DFT results

With RPBE//r2SCAN+rVV10, we obtain for the reaction O-H* + O-Ta(NMe2)4* → (O)2Ta(NMe2)3* + HNMe2 (later ligand exchange; following O-H* + Ta(NMe2)5 → O-Ta(NMe2)4* + HNMe2; the grafted Ta is bonded to one O of the surface) on hydroxylated α-cristobalite SiO2(101) (single silanols, 4.9 OH/nm²) (1.63 nm² supercell) (remark: r2SCAN+rVV10 missed its lab check on barriers) a forward barrier, largest rise from a minimum to a saddle point of 0.63 eV, an Eb,rev (largest rise from a minimum to a transition state) of 1.26 eV and an effective activation barrier E_eff (maximum height of any state above any preceding state, desorption included) of 0.63 eV.

With rev-vdW-DF2//r2SCAN+rVV10, we obtain for the reaction P(SiH3)3(g) → P(SiH3)2* + SiH3* (dissociative adsorption) at the two atoms of one dimer (bare Ge and bare Ge) on otherwise H-terminated Ge(001)-(2×1) (2.56 nm² surface cell) (remark: r2SCAN+rVV10 missed its lab check on barriers) a transition-state energy relative to the adsorbed state of 0.63 eV, an apparent barrier referenced to separated reactants of -0.61 eV and an Ea,rev of 1.12 eV.